Simulation summary

r²SCAN+rVV10 shifted to the HSE06 gap run on orthorhombic Ir2S2BrCl in #25 finished: photon energy at which the direct absorption coefficient reaches 10 μm⁻¹ = 1.58 eV, coefficient of direct absorption for 589 nm light = 29 per μm
r²SCAN shifted to the HSE06 gap run on tetragonal CaLa2Ta2N6 in #139 finished: photon energy at which the direct absorption coefficient reaches 10 μm⁻¹ = 2.57 eV
r²SCAN+rVV10 shifted to the HSE06 gap run on RbCuTe in P-6m2 finished: photon energy at which the direct absorption coefficient reaches 10 μm⁻¹ = 2.89 eV, coefficient of direct absorption for 589 nm light = 4.9 per μm
r²SCAN+rVV10 shifted to the HSE06 gap run on rhombohedral BaPbIn2Br6 in #146 finished: photon energy at which the direct absorption coefficient reaches 10 μm⁻¹ = 3.84 eV
r²SCAN+rVV10 shifted to the HSE06 gap run on rhombohedral YAg3Te3 in #148 finished: photon energy at which the direct absorption coefficient reaches 10 μm⁻¹ = 2.38 eV
r²SCAN+rVV10 shifted to the HSE06 gap run on C26H8F2N4S4 in P-1 finished: photon energy at which the direct absorption coefficient reaches 10 μm⁻¹ = 1.21 eV, coefficient of direct absorption for 589 nm light = 24 per μm
r²SCAN+rVV10 shifted to the HSE06 gap run on RbTiTe2 in C2/c finished: photon energy at which the direct absorption coefficient reaches 10 μm⁻¹ = 2.87 eV
r²SCAN+U shifted to the HSE06 gap run on orthorhombic CaMg14NiO16 in #47 finished: photon energy at which the direct absorption coefficient reaches 10 μm⁻¹ = 6.91 eV
r²SCAN shifted to the HSE06 gap run on RbCoTiS3 in P21/m finished: photon energy at which the direct absorption coefficient reaches 10 μm⁻¹ = 1.62 eV, coefficient of direct absorption for 589 nm light = 29 per μm
r²SCAN shifted to the HSE06 gap run on monoclinic KBS3 in #14 finished: photon energy at which the direct absorption coefficient reaches 10 μm⁻¹ = 4.70 eV, maximum theoretical PV efficiency for a 0.5-micrometer-thick absorber (direct absorption only) = 0.7 %
r²SCAN shifted to the HSE06 gap run on orthorhombic WO(P2O7) in #62 finished: photon energy at which the direct absorption coefficient reaches 10 μm⁻¹ = 4.55 eV
r²SCAN+rVV10 shifted to the HSE06 gap run on monoclinic C8H12Cl3N5Os in #15 finished: photon energy at which the direct absorption coefficient reaches 10 μm⁻¹ = 4.16 eV